| Crystal | Theory | Remark | Enthalpy change of the reaction at 298 K [kJ/mol] | ΔS(298 K, 1 bar) for the reaction [J/(mol K)] |
|---|---|---|---|---|
| gas-phase reaction CaEt2 → CaHEt + C2H4 | PBE0-D3(BJ) | not checked against measurements | 102.2 | 142 |